Computed values

hexagonal SnPd6Te2 in #189
functional: PBEsol
formation energy per atom: -0.36 eV/atom

monoclinic ZnCdSiO4 in #8, Au replacing Zn (3-fold site), substitution level 1/4
functional: PBEsol+D3(BJ)
remark: doubtful: it includes the strain energy of another functional's geometry
substitution energy E_sub: 4.60 eV

monoclinic SnBa5S6 in #12
functional: HSE06
V/N: 31.6 Å³ per atom

tetragonal Co4Ir5 in #139
functional: HSE06
remark: not the ground state
maximum spin magnetic moment on a single atom: 2.156 μ_B

tetragonal Al2Co3Ir2Ti in #115, neutral Co monovacancy (8-fold site), relative to the pure elements, supercell of 32 atoms
functional: r2SCAN+rVV10
remark: doubtful: it includes the strain energy of another functional's geometry
formation energy: 1.80 eV

tetragonal Ga2AgSe4 in #111, neutral Ga monovacancy, relative to the pure elements, supercell of 28 atoms
functional: HSE06
remark: doubtful: it includes the strain energy of another functional's geometry
formation energy: 3.76 eV

(1 0 0)-oriented tetragonal Al5P2Sb3 surface in #119, 8.3 Å thick
functional: HSE12s
computed direct band gap: 1.422 eV

(11-20)-oriented hexagonal ZnRbP surface in #187, 12.2 Å thick
functional: PBEsol
E_vac − E_VBM: 3.54 eV

(11-20)-oriented trigonal Cd3MgSTe3 surface in #156, 8.9 Å thick
functional: mBEEF
E_vac − E_VBM: 5.85 eV

monoclinic Pb4SSe3 in #11
functional: r2SCAN+rVV10
remark: doubtful
effective mass of electrons: 0.15 m0

(1 0 0)-oriented orthorhombic ZnHg4Se2Te3 surface in #44, 4.4 Å thick
functional: r2SCAN
surface energy γ: 0.15 J/m²

tetragonal La5As4Bi in #139
functional: PBEsol
formation energy per atom: -1.41 eV/atom